At the DFT-r2SCAN level, a hydroxyl's O at interstitial H (charge -1; with two electrons trapped on metals) in amorphous ternary oxide containing gallium and zinc in a mole ratio of 2 to 1 (remark: such values missed their lab check; a learned potential made the glass; some sites may ionize in a larger cell; some sites aren't minima in HSE06; most sites include a lasting rearrangement of the glass) shows a mean absolute nuclear quadrupole coupling constant C_Q of oxygen-17 across the 10 sites bonded to 1 gallium and 2 zinc neighbours of 5.15 MHz.
According to HSE06 on r2SCAN geometries, the O atom (of those within 4 Å) whose 1s level changes most at an O vacancy holding two H (charge 0) in amorphous ternary oxide containing indium and gallium in a mole ratio of 1 to 2 (remark: such values missed their lab check; a learned potential made the glass; some sites include a lasting rearrangement of the glass) has a 8-site mean of the magnitude of C_Q = eQV_zz/h for O-17 of 4.43 MHz, a minimum magnitude of the ¹⁷O quadrupolar coupling constant C_Q over 8 sites of 2.51 MHz, a ¹⁷O NMR quadrupolar coupling magnitude abs(C_Q), highest of 8 sites of 6.09 MHz and a variability (1 SD) in the magnitude of the ¹⁷O QCC (C_Q) across 8 sites of 1.26 MHz.
At the DFT-r2SCAN level, the O atom (of those within 4 Å) whose 1s level changes most at an O vacancy holding one H (charge +1) in amorphous ternary oxide containing indium and zinc in a mole ratio of 1 to 1 (remark: such values missed their lab check; a learned potential made the glass; some sites aren't minima in HSE06; some sites include a lasting rearrangement of the glass) shows a 21-site mean of the magnitude of C_Q = eQV_zz/h for O-17 of 2.93 MHz, a minimum magnitude of the ¹⁷O quadrupolar coupling constant C_Q over 21 sites of 1.55 MHz, a ¹⁷O NMR quadrupolar coupling magnitude abs(C_Q), highest of 21 sites of 5.33 MHz, a variability (1 SD) in the magnitude of the ¹⁷O QCC (C_Q) across 21 sites of 0.99 MHz, a mean absolute nuclear quadrupole coupling constant C_Q of oxygen-17 across the 7 sites bonded to 2 indium and 2 zinc neighbours of 2.84 MHz and a mean absolute nuclear quadrupole coupling constant C_Q of oxygen-17 across the 7 sites bonded to 3 indium and 1 zinc neighbours of 2.55 MHz.
According to LAK on r2SCAN geometries, the O atom (of those within 4 Å) whose 1s level changes most at an O vacancy holding one H (charge +1) in amorphous ternary oxide containing indium and zinc in a mole ratio of 5 to 1 (remark: such values missed their lab check; a learned potential made the glass; some sites include a lasting rearrangement of the glass) has a 21-site mean of the magnitude of C_Q = eQV_zz/h for O-17 of 2.70 MHz, a minimum magnitude of the ¹⁷O quadrupolar coupling constant C_Q over 21 sites of 1.09 MHz, a ¹⁷O NMR quadrupolar coupling magnitude abs(C_Q), highest of 21 sites of 5.19 MHz, a variability (1 SD) in the magnitude of the ¹⁷O QCC (C_Q) across 21 sites of 1.28 MHz, a mean absolute nuclear quadrupole coupling constant C_Q of oxygen-17 across the 8 sites bonded to 3 indium and 1 zinc neighbours of 2.96 MHz and a size of the quadrupole coupling C_Q of ¹⁷O, mean over the 9 sites where it's bonded to 4 In of 1.85 MHz.
At the HSE06 on r2SCAN geometries level, the O atom (of those within 4 Å) whose 1s level changes most at an O vacancy (charge +2) in amorphous In-Ga oxide (In:Ga = 2:1) (remark: such values missed their lab check; a learned potential made the glass; some sites aren't minima in HSE06; some sites include a lasting rearrangement of the glass) shows a size of the quadrupole coupling C_Q of ¹⁷O, mean over the 5 sites where it's bonded to 3 In of 5.54 MHz, a mean absolute nuclear quadrupole coupling constant C_Q of oxygen-17 across the 6 sites bonded to 3 indium and 1 gallium neighbours of 3.39 MHz and a mean absolute nuclear quadrupole coupling constant C_Q of oxygen-17 across the 4 sites bonded to 1 indium and 2 gallium neighbours of 5.87 MHz.
At the DFT-r2SCAN level, the O atom (of those within 4 Å) whose 1s level changes most at an O vacancy holding one H (charge +1) in amorphous oxide with a metal composition of In:Ga:Zn = 3:2:1 (remark: such values missed their lab check; a learned potential made the glass; some sites include a lasting rearrangement of the glass) shows a mean absolute nuclear quadrupole coupling constant C_Q of oxygen-17 across the 5 sites bonded to 3 indium and 1 gallium neighbours of 2.47 MHz, a mean absolute nuclear quadrupole coupling constant C_Q of oxygen-17 across the 3 sites bonded to 1 indium and 2 gallium neighbours of 4.64 MHz and an average of abs(C_Q) for oxygen-17 over the 3 sites where it is bound to 1 In, 2 Ga and 1 Zn of 2.15 MHz.
At the DFT-r2SCAN level, a hydroxyl's O at interstitial H (charge +1) in amorphous ternary oxide containing indium and zinc in a mole ratio of 2 to 1 (remark: such values missed their lab check; a learned potential made the glass; some sites aren't minima in HSE06; some sites include a lasting rearrangement of the glass) shows a size of the quadrupole coupling C_Q of ¹⁷O, mean over the 10 sites where it's bonded to 3 In of 5.43 MHz, a mean absolute nuclear quadrupole coupling constant C_Q of oxygen-17 across the 3 sites bonded to 1 indium and 1 zinc neighbours of 6.07 MHz and a mean absolute nuclear quadrupole coupling constant C_Q of oxygen-17 across the 4 sites bonded to 1 indium and 2 zinc neighbours of 4.98 MHz.
At the LAK on r2SCAN geometries level, the O atom (of those within 4 Å) whose 1s level changes most at an O vacancy (charge +2) in amorphous ternary oxide containing gallium and zinc in a mole ratio of 1 to 5 (remark: such values missed their lab check; a learned potential made the glass; some sites include a lasting rearrangement of the glass) shows a size of the quadrupole coupling C_Q of ¹⁷O, mean over the 3 sites where it's bonded to 3 Zn of 3.18 MHz and a size of the quadrupole coupling C_Q of ¹⁷O, mean over the 7 sites where it's bonded to 4 Zn of 1.98 MHz.